Formula	Symmetry	Functional	Remark	Formation energy referenced to the R-3m phases of MgAl and MgIn [meV per atom]
monoclinic Mg2AlIn	P2/m	DFT-PBE	doubtful: it includes the strain energy of another functional's geometry	27.34